First-principles data

Within HSE06, near-interfacial V_O defect containing 2 added H atoms, a-HfO2 on a-SiO2 (a-HfO2 side of interface 1, d = 5.5 Å) (remark: one site in one model; the passivant doesn't stay bonded at the defect; this method missed its lab check) is found to have a +4/+2 CTL referenced to the VBM of amorphous HfO2 of 2.93 eV.